Computed values

ThOs2Ge2 (I4/mmm) | DFT-r2SCAN | modulus of rigidity (G): 84.0 GPa | E-modulus: 218 GPa | Poisson ratio (ν): 0.30 | mass density: 13.7 g/cc | bulk modulus B: 178 GPa | Ranganathan–Ostoja-Starzewski anisotropy index: 0.09